compound & symmetry & system & theory & formation energy E$_{f}$ [eV] \\
\hline
C5 Ta3 Zr2 & I4/mmm, #139 & point defect $\mathrm{Va_{Ta}}$[0] (site 1 of 2), relative to the pure elements, supercell of 50 atoms & PET-MAD-S 1.6 (machine-learned potential) & 5.1 \\